{"compound": "alpha-Al2O3", "space_group": "R-3c", "system": "Tc on Al's site, charge +2, spin 1, about C1 symmetry, nucleus: Al with 6 O at 1.81 to 2.04 Å, 2.89 Å from the atom with the most spin", "method": "HSE06 hybrid DFT", "remark": "the isotropic part lacks core polarization", "aluminum-27 A-tensor principal value closest to zero [MHz]": 7.32, "²⁷Al principal hyperfine constant Aii (middle in magnitude) [MHz]": 7.48, "aluminum-27 A-tensor principal value with the largest magnitude [MHz]": 10.6}
{"compound": "AlN (aluminum nitride)", "system": "aluminum-site cobalt, charge 0, spin 2, about Cs symmetry, nucleus: Al with 4 N at 1.89 to 1.91 Å, 3.06 Å from the atom with the most spin", "method": "HSE06 hybrid DFT", "remark": "the isotropic part lacks core polarization", "aluminum-27 A-tensor principal value closest to zero [MHz]": 2.10, "²⁷Al principal hyperfine constant Aii (middle in magnitude) [MHz]": 2.62, "aluminum-27 A-tensor principal value with the largest magnitude [MHz]": 4.95}